Computed values

gaseous BiMe, name: methylbismuth by binary-encounter-Bethe (BEB) theory on G0W0 levels//ωB97X-D3(BJ) (remark: not checked against measurements) => total electron impact ionisation cross-section at 10 eV 0.834 Å², total electron impact ionisation cross-section at 12 eV 1.88 Å², total electron impact ionisation cross-section at 15 eV 3.24 Å², total electron impact ionisation cross-section at 20 eV 5.30 Å², total electron impact ionisation cross-section at 30 eV 7.67 Å², total electron impact ionisation cross-section at 50 eV 8.88 Å²